First-principles data

gallium zinc oxide (amorphous, 1 Ga per 1 Zn), Zn atom (bonded to 5 O at 1.98 to 2.12 Å), defect-free, melt-quenched sample 4 by r2SCAN meta-GGA (remark: such values missed their lab check; a learned potential made the glass) -> C_Q(⁶⁷Zn) 18.0 MHz, EFG asymmetry parameter η 0.74
gallium zinc oxide (amorphous, 1 Ga per 2 Zn), Zn atom (bonded to 4 O; 3.81 Å from the defect) at interstitial H (charge -1; as H on metal; nearest metals Zn at 1.6 Å, Zn at 1.7 Å, Zn at 2.0 Å, Zn at 2.7 Å and Zn at 3.4 Å) by HSE06 on r²SCAN geometries (remark: such values missed their lab check; a learned potential made the glass; usually not the lowest form at this charge) -> C_Q(⁶⁷Zn) -8.2 MHz
indium zinc oxide (amorphous, 1 In per 5 Zn), Zn atom (with a share of the trapped electrons; neighbours O at 1.95, 1.96 and 2.01 Å; nearest metal In at 2.77 Å; 2.07 Å from the defect) at an O vacancy (charge 0; the missing O was bonded to 2 In and 2 Zn; nearest metals In at 1.7 Å, Zn at 1.9 Å, Zn at 2.1 Å, In at 2.9 Å and Zn at 3.2 Å) by HSE06 on r²SCAN geometries (remark: such values missed their lab check; a learned potential made the glass; it may ionize in a larger cell) -> C_Q(⁶⁷Zn) 12.4 MHz, EFG asymmetry parameter η 0.40
amorphous In-Zn oxide (In:Zn = 1:2), Zn atom (bonded to 4 O; 2.77 Å from the defect) at interstitial H (charge -1; as a hydroxyl; nearest metals Zn at 2.5 Å, Zn at 2.6 Å, Zn at 2.6 Å, In at 2.7 Å and In at 2.7 Å) by r2SCAN meta-GGA (remark: such values missed their lab check; a learned potential made the glass; it may ionize in a larger cell; metals trap two of the electrons, and in HSE06 such forms are almost never as stable as charge +1; includes a lasting rearrangement of the glass) -> C_Q(⁶⁷Zn) 16.4 MHz, EFG asymmetry parameter η 0.75
gallium zinc oxide (amorphous, 1 Ga per 5 Zn), Zn atom (bonded to 4 O; 2.86 Å from the defect) at interstitial H (charge -1; as H on metal; nearest metals Zn at 1.7 Å, Zn at 2.0 Å, Zn at 2.4 Å, Zn at 2.5 Å and Zn at 2.9 Å) by LAK on r²SCAN geometries (remark: such values missed their lab check; a learned potential made the glass; usually not the lowest form at this charge) -> C_Q(⁶⁷Zn) -24.0 MHz